crystal	space group	system	method	remark	calculated E_gap [eV]	experiment
In2Te5	C2/m	+2.25% uniaxial strain along [010]	rVV10	-	0.44	-
As3Se2	R-3m	-	HSE06 hybrid DFT	doubtful: it relaxed to a cell whose proportions differ from the given one's by over 8%	0.00	As3Se2 (amorphous): optical gap = 1.85 eV (film, unimplanted, optical absorption)
YHTeSe	Pm	-	rev-vdW-DF2	-	0.68	-
Ta3Ru	Immm, no. 71	-	HSE06 hybrid DFT	-	0.00	-
SnHfV2S8	P2/m, no. 10	-	BEEF-vdW	-	0.00	-
Co4PtNi	P6/mmm, no. 191	9 GPa	BLYP	-	0.00	-
CsKAsH	P3m1	on the lattice of CsKPH	DFT-LDA	doubtful: it relaxed to a cell whose proportions differ from the given one's by over 8%	0.85	-
LaPt2CuSi2	P-3m1	on the lattice of LaPt2PdSi2	DFT (PBEsol)	-	0.00	-
BeLiVO4	I-4, no. 82	+2.25% equibiaxial strain in (100)	DD-RSH-CAM	-	7.47	-
BaAg2O2	I41/amd, no. 141	-	MVS	-	2.21	-
CaAg2La	Fm-3m, no. 225	in the CaMg2La lattice	HSE06 hybrid DFT	-	0.00	-
PbSc2SnO6	R3, no. 146	-	HSE06 hybrid DFT	-	3.56	-